Simulation summary

Q: What does PBE give for the (10-10) surface of 2H-SiC [P63mc] (5.4 Å film, hydrogen-capped)?
A: The ionization energy is 5.07 eV.

Task: estimate the PBE0@PBE result for the (010) face of Mg₂CdO₃ [Immm, #71] (thickness t = 4.5 Å).
Answer: ionization energy 6.64 eV

Task: estimate the revPBE result for the (010) surface of Pb5Se2Te3 [C2/m] (9.5 Å film).
Answer: ionization energy 4.36 eV

Q: What does HSE06@PBE give for the (110) face of chalcopyrite magnesium silicon arsenide (thickness t = 6.3 Å)?
A: The ionization energy is 5.47 eV.

Q: What does TPSS give for the (010) face of Al₄AsSb₃ [Cm, #8] (thickness t = 6.4 Å)?
A: The ionization energy is 5.02 eV.

Q: What does PBEsol give for the (111) surface of antifluorite Mg2Sn [Fm-3m] (15.7 Å film)?
A: The ionization energy is 3.39 eV.

Task: estimate the PBEsol+U result for the (010) face of NaCoF₄ [Cmmm, #65] (thickness t = 3.6 Å).
Answer: ionization energy 7.97 eV

Q: What does PBE0@PBE give for the (0001) face of tripotassium phosphide [P6₃/mmc, #194] (thickness t = 4.9 Å)?
A: The ionization energy is 2.84 eV.

Q: What does HSEsol give for a 2D form of Al₆Te₃Se₂S (remark: doubtful)?
A: The ionization energy is 5.74 eV.

Q: What does HSEsol give for the (010) face of Ge₅SSe₂Te₂ [Cm, #8] (thickness t = 4.0 Å)?
A: The ionization energy is 5.48 eV.

Measurements on ZnO (P63mc) find an ionisation energy of 7.4 eV.
Task: estimate the PBEsol result for the (001) face of rock-salt zinc monoxide (thickness t = 10.7 Å).
Answer: ionization energy 5.16 eV

Task: estimate the r2SCAN+rVV10 result for the (100) surface of ThOSe [P4/nmm] (6.0 Å film).
Answer: ionization energy 4.95 eV

Experimentally, PbTe (Fm-3m) has an ionisation energy of 5 eV (photoemission threshold).
Task: estimate the HSE06@PBE result for the (110) face of B1 lead monotelluride (thickness t = 4.6 Å).
Answer: ionization energy 5.06 eV

Task: estimate the HSE06 result for the (111) face of vacancy-ordered double perovskite cesium titanium(IV) chloride (thickness t = 17.6 Å).
Answer: ionization energy 7.55 eV

Task: estimate the PBE result for the (110) face of Sc₃InN₄ [P4/mmm, #123] (thickness t = 11.3 Å).
Answer: ionization energy 3.93 eV

Task: estimate the r2SCAN result for the (112̄0) face of InGaAlP₃ [P3m1, #156] (thickness t = 8.0 Å).
Answer: ionization energy 5.72 eV

Q: What does PBE0+D3(BJ) give for a 2D form of Sc₂F₃Br₃ [R3, #146] (layer count 1) (remark: doubtful)?
A: The ionization energy is 7.25 eV.

Task: estimate the HSE06@PBE result for the (11-20) surface of Cs2PtC2 [P-3m1] (5.6 Å film).
Answer: ionization energy 1.90 eV

Task: estimate the LDA result for the (11-20) surface of GaAlAsSb [P3m1] (8.4 Å film).
Answer: ionization energy 5.24 eV

Q: What does optB88-vdW give for a film with its surfaces parallel to the (110) planes of cadmium(II) telluride (t ≈ 14 Å, outermost Te atoms replaced with S)?
A: The ionization energy is 5.31 eV.

Q: What does PBE give for the (100) surface of Zn5S2Se2Te [Imm2] (6.0 Å film)?
A: The ionization energy is 5.06 eV.

Q: What does PBEsol give for the (112̄0) face of Ga₃As₂Sb [P3m1, #156] (thickness t = 8.4 Å)?
A: The ionization energy is 4.82 eV.

Q: What does HSE06@PBE give for the (11-20) surface of Cd2SSe [R3m] (6.3 Å film)?
A: The ionization energy is 6.32 eV.

Measurements on HgS (phase not stated) find an ionisation energy of 5.9 eV (photoelectric threshold).
Task: estimate the PBEsol result for the (110) face of metacinnabar (mercury(II) sulfide) (thickness t = 6.3 Å).
Answer: ionization energy 5.53 eV

Q: What does PBEsol give for a 2D form of ScBiSb₂Te₆ (remark: doubtful)?
A: The ionization energy is 5.39 eV.

Task: estimate the r2SCAN+D3(BJ) result for the (10-11) surface of KSbO3 [R-3] (4.5 Å film).
Answer: ionization energy 5.93 eV

Q: What does HSE06@PBE give for the (100) face of Ga₃Al₂As₅ [Imm2, #44] (thickness t = 4.1 Å)?
A: The ionization energy is 5.82 eV.

Task: estimate the PBEsol result for a film with its surfaces parallel to the (110) planes of TiSnS₄ (film thickness ~8 Å, plane indexed on the ordered lattice, Te replacing the outermost S atoms).
Answer: ionization energy 5.58 eV

Q: What does rVV10 give for a 2D form of Ge₂NBr [Pmn2₁, #31] (layer count 1)?
A: The ionization energy is 5.67 eV.

Task: estimate the LDA result for the (110) face of chalcopyrite magnesium silicon nitride [I4̄2d, #122] (thickness t = 8.2 Å).
Answer: ionization energy 5.46 eV

Q: What does PBE give for the (010) face of monoclinic hafnium(IV) oxide [P2₁/c, #14] (thickness t = 5.2 Å)?
A: The ionization energy is 3.89 eV.

Q: What does LDA give for a 2D form of 1T-hafnium(IV) sulfide (4-layer stack)?
A: The ionization energy is 6.34 eV.